First-principles data

Q: What does r2SCAN+rVV10//rev-vdW-DF2 give for Si2H6* → SiH3SiH2* + H* on Si-terminated TiSi(210) (b < c < a) (remark: the same calculation in rev-vdW-DF2 missed its lab check; an adsorbate has partly split; the barrier may be far too high, as the path may not begin at the reactant's lowest pose)?
A: The activation energy from the adsorbed reactant is 0.59 eV.

Q: What does HSE06 on r2SCAN geometries give for an O atom (bonded to 4 Ga; 3.21 Å from the defect) at interstitial H (charge -1; as a hydroxyl; nearest metals Ga at 2.0 Å, Ga at 2.5 Å, Ga at 2.5 Å, Ga at 3.1 Å and Ga at 3.7 Å) in amorphous Ga2O3 (remark: such values missed their lab check; a learned potential made the glass; metals trap two of the electrons, and in HSE06 such forms are almost never as stable as charge +1)?
A: The oxygen-17 quadrupolar coupling C_Q is -3.53 MHz.

Q: What does LAK on r2SCAN geometries give for an O atom (bonded to 3 Ga; 2.51 Å from the defect) at interstitial H (charge -1; as H on metal; nearest metals Ga at 1.7 Å, Ga at 2.0 Å, Ga at 2.2 Å, Ga at 2.7 Å and Ga at 2.9 Å) in amorphous gallium zinc oxide with an atomic Ga:Zn ratio of 5:1 (remark: such values missed their lab check; a learned potential made the glass; usually not the lowest form at this charge)?
A: The oxygen-17 quadrupolar coupling C_Q is 4.57 MHz.

Task: estimate the transition-state theory on r2SCAN+rVV10 result for HfI4 adsorbed on a full inhibitor layer of butylphosphonic acid (bound by BuPO3H2 → PC4H10O3* + ½ H2; 5.4 per nm²), less one molecule per cell, on clean W(110) surface (A = 1.48 nm² per cell) (remark: not checked against measurements; the reference layer relaxed to a lower form; with estimated vibrations).
Answer: Arrhenius activation energy of molecular desorption at 250 °C 0.51 eV, log10 A (s⁻¹), molecular desorption, 250 °C 17.8, log10 of the rate constant for non-dissociative desorption in s⁻¹ at 150 °C 11.7 and log10 of the rate constant for non-dissociative desorption in s⁻¹ at 250 °C 12.9

Q: What does harmonic transition-state theory on rev-vdW-DF2 give for the reaction N2* → 2 N* on N-terminated ε-TaN(10-11) (remark: this method missed its lab check on barriers)?
A: The log10(kf/s⁻¹) at 200 °C is 2.5, the log10(kf/s⁻¹) at 300 °C is 4.4, the log10(kf/s⁻¹) at 400 °C is 5.7, the common logarithm of the rate constant of the back reaction in s⁻¹ per site, at 300 °C and unit coverages is -7.7 and the log₁₀ of the surface reaction probability per collision from the gas phase at 300 °C is 0.0.

Task: estimate the LC-ωPBE-D3(BJ)/SMD//B3LYP-D4 result for the reaction of the OH⁻ anion with GaCl2(H2O)–PH2 (model compound for GaP) that cleaves the Ga–P linkage in water (3 further explicit waters, etchant at 1 mol/L, an alternative to the lowest path found, hydrolysis) (remark: this method missed its lab check; the metal has fewer neighbors than in many solids, so may react far more easily than its film; the metal may hold too few waters; ωB97M-V's barriers on metals are below measured ones).
Answer: ΔG‡ at 25 °C (maximum rise in G from the reactants or any prior minimum) 96.8 kJ mol⁻¹

Task: estimate the r²SCAN result for an O atom (bonded to 2 In and 1 Ga; 3.34 Å from the defect) at an O vacancy (charge 0; the missing O was bonded to 2 In and 2 Zn; nearest metals In at 1.4 Å, Zn at 1.8 Å, Zn at 2.6 Å, In at 2.6 Å and Zn at 3.1 Å) in amorphous 5:1:3 indium-gallium-zinc oxide (remark: not checked against measurements; a learned potential made the glass; with the core hole its sign may differ).
Answer: initial-state O 1s core-level shift (CLS) from the mean O binding energy in the defect-free film 0.11 eV and initial-state chemical shift of the O 1s XPS binding energy from the same atom's defect-free value -0.05 eV

Task: estimate the rev-vdW-DF2 result for SiH3 adsorbed on Mo(110) precovered with 6.2 Br per nm² (1.12 nm² cell) (remark: an adsorbed state may be short-lived).
Answer: nearest-neighbour Si_ads–Mo_surf distance 2.50 angstrom, nearest-neighbour H_ads–Mo_surf distance 1.86 angstrom and length of the longest Si-H bond within the adsorbed species 1.69 angstrom

Q: What does r2SCAN-D4//ωB97X-D3(BJ) give for the gas-phase dissociation B(NMe2) → B + NMe2 (remark: not checked against measurements)?
A: The bond strength (BDE, 0 K) is 4.97 eV.

Q: What does collision-limit rate theory on ωB97M-V//ωB97X-D3(BJ) give for vapor-phase SiCl2 insertion into a bond of ScCl3 producing Sc(SiCl3)Cl2 (remark: this method missed its lab check on rates; no saddle was found, and the real rate may be far lower; may be far slower at low pressure)?
A: The base-10 logarithm of an upper bound on the probability of reaction per collision (400 °C, high-pressure limit) is -0.1.

Q: What does RPBE//r2SCAN+rVV10 give for the reaction 1/2 Br2(g) → Br(surface) on initially bare Ge(100), with buckled dimers (p(2×2)), after adsorbing 6.3 Br per nm² (1.28 nm² cell) (remark: r2SCAN+rVV10 missed its lab check on metals)?
A: The ΔEr averaged over coverage from 0 to this value is -1.43 eV and the average reaction energy from 4.7 per nm² to this coverage is -1.39 eV.

Q: What does r2SCAN+rVV10 give for an N atom (in C4H15HfN2O3Si; bonded to 2 C and Si) of the adsorbed product of the step Hf-O-H* + SiH(NMe2)3 → Hf-O-SiH(NMe2)2* + HNMe2 (earlier: HfCl4 binds at O-H and loses Cl as HCl, then H2O replaces the grafted group's Cl with OH, releasing HCl (three times)) on SiO2(101) (α-cristobalite, single SiOH: 4.9 nm⁻²) (areal coverage of 0.61 per square nanometer) (remark: the product may have lower forms)?
A: The bond length d(N-C) is 1.45 angstrom, the bond length d(N-Si) is 1.69 angstrom and the height h above the top non-H atom of the adsorbate-free slab is 2.5 angstrom.